Cu (space group Fm-3m), exchange of a solute W atom with a neighboring Cu vacancy, 2.53 Å hop along (0, 0.5, 0.5) in fractional coordinates
functional: LAK + a wind-force scattering model
remark: the same calculation in r2SCAN missed its lab check
electron-wind parameter K = ρZ_wind for I ∥ jump vector, counted negative when the wind drives the atom along the electron flow: -952 uOhm cm

dissociative ionization of gaseous ReS by electron impact to give Re + S⁺ + 2 e⁻
functional: r2SCAN-D4//ωB97X-D3(BJ)
remark: not checked against measurements; a ground state's spin is unsure
thermochemical onset at 0 K: 14.90 eV

reaction cyclo[C(CCH2)CCHCHCH]* → cyclo[CCCHCHCH]* + CH2C* on Si-terminated NiSi2(111)
functional: r2SCAN+rVV10//rev-vdW-DF2
remark: not checked against measurements
energy change of the surface reaction, each species adsorbed on its own: 0.56 eV

dissociation step *CH3NH2 → *CH3 + *NH2 on the (111) facet of Al3Sc terminated by both Al and Sc
functional: harmonic transition-state theory on r2SCAN+rVV10//rev-vdW-DF2
remark: the same calculation in rev-vdW-DF2 missed its lab check on barriers
log10 of the forward rate constant in s⁻¹ at 200 °C: -5.9
log10 of the forward rate constant in s⁻¹ at 300 °C: -2.5
log10 of the forward rate constant in s⁻¹ at 400 °C: -0.1
common logarithm of the rate constant of the back reaction in s⁻¹ per site, at 300 °C and unit coverages: -9.5
log₁₀ of the surface reaction probability per collision from the gas phase at 300 °C: -8.5

gaseous WOF4(NH2Me)
functional: PBE0-D3(BJ)
coordination bond length W-O, central atom to ligand: 1.678 Å
coordination bond length W-F, central atom to ligand: 1.863 Å
coordination bond length W-N, central atom to ligand: 2.404 Å
IAO atomic charge at the W centre: 2.24 e
q(W) of the central atom from Bader analysis: 3.30 e

amorphous InGaZnO4 (cooled at 3 K/ps), O atom (bonded to 1 In, 1 Ga and 1 Zn; 3.04 Å from the defect) at an O vacancy (charge 0; the missing O was bonded to 1 In, 1 Ga and 2 Zn; nearest metals Ga at 1.6 Å, Zn at 1.9 Å, Zn at 2.5 Å, In at 2.5 Å and Ga at 3.5 Å)
functional: r2SCAN
remark: not checked against measurements; a learned potential made the glass; with the core hole its sign may differ
O 1s binding energy shift in the initial-state approximation, relative to the O mean in the pristine film: 0.51 eV
O 1s binding energy shift in the initial-state approximation, relative to the same atom without the defect: 0.20 eV

the reaction SiCl3N(CH3)2* → SiCl2N(CH3)2* + Cl* on Si-terminated NbSi2(10-12)
functional: harmonic transition-state theory on optB88-vdW//rev-vdW-DF2
remark: the same calculation in rev-vdW-DF2 missed its lab check on barriers
log10 of the forward rate constant in s⁻¹ at 200 °C: 5.1
log10 of the forward rate constant in s⁻¹ at 300 °C: 6.2
log10 of the forward rate constant in s⁻¹ at 400 °C: 7.0
common logarithm of the rate constant of the back reaction in s⁻¹ per site, at 300 °C and unit coverages: -4.7
log₁₀ of the surface reaction probability per collision from the gas phase at 300 °C: -4.7

bare Mo(110), O atom (bonded to C, and to 2 Mo of the surface) of intact adsorbed RuCpEt(CO)2, coverage 0.89 per nm²
functional: PBEsol ΔSCF on r2SCAN+rVV10 geometries
remark: its lab check passed, but had no case like this
Fermi-referenced O 1s XPS binding energy calibrated to a single measured peak: 531.60 eV